Calculated properties

Compound	Space group	System	Functional	Remark	Result	expt.
beta-TaNO	-	-	HSE06@PBE	-	theoretical VBM–CBM gap 3.30 eV	band gap 2.5 eV
GeSb2Se4	R3m	isolated sheet, 1-layer-thick film	LDA	doubtful	E_vac − E_CBM 5.68 eV	-
ZrVSi	P4/nmm	(100) face, 11.1 Å thick layer	PBE	-	average nearest-neighbor distance 2.588 Å; slab thickness between the outermost nuclei 9.261 Å; minimum nearest-neighbour distance 2.499 Å	-
ordered InSe0.5S0.5	P3m1	isolated sheet, layer count 2	PBE+D3(BJ)	-	ionisation energy 5.79 eV	-
zinc-blende AlP	-	-	HSE06	-	theoretical VBM–CBM gap 2.39 eV	band gap 2.45 eV (300 K)
WMo2C3	P-6m2	substitutional hafnium impurity at the tungsten site (Hf_W), 1/4 substitution	LDA	-	cell parameter a 2.897 Å; lattice constant c 8.425 Å; avg. dopant–NN distance (6 neighbors) 2.251 Å; atomic volume change ΔΩ/Ω0 1.587 %	-
L12 TiPd3	-	(111) face, 4.5 Å thick layer	PBE	-	WF 4.95 eV	-
ordered PtS1.5Te0.5	P3m1	substitutional nitrogen impurity at the sulfur site (N_S) (site 2 of 3), 1/12 substitution	vdW-DF-C09	doubtful: it includes the strain energy of another functional's geometry	energy of substitution 3.16 eV	-
MoSi	P213	-	r2SCAN	-	N(E) within ~0.2 eV of EF 0.637 states/eV per atom	-
MoAsF	R3m	isolated sheet, 1-layer-thick film	LDA	-	cleavage energy Ecl 0.15 J/m^2	-
zinc-blende MgSe	F-43m	(110) face, 12.6 Å thick layer	PBE+D3(BJ)	doubtful: it includes the strain energy of another functional's geometry	surface energy per unit area 0.69 J/m^2	-
YRh2Ge2	I4/mmm	(100) face, 4.1 Å thick layer	r2SCAN	-	WF 4.41 eV	-
H4MgCdO4	C2/m	-	PBE+D3(BJ)	doubtful	orientationally averaged effective hole mass (harmonic average) 1.207 mₑ	-
rutile GeO2	-	(101) face, 7.3 Å thick layer	TPSS	doubtful: it includes the strain energy of another functional's geometry	surface energy per unit area 1.75 J/m^2	-
ordered Sr0.375Ca0.625	I4/mmm	-	PBE	-	mean atomic volume 46.7 A^3/atom	-
RuFe2	Fmmm	(001) face, 18.7 Å thick layer	PBE	-	N(E) within ~0.2 eV of EF 1.190 states/eV per atom; spin polarization P close to the Fermi level 8.13 %; largest local spin magnetic moment μ_spin 2.798 Bohr magnetons	-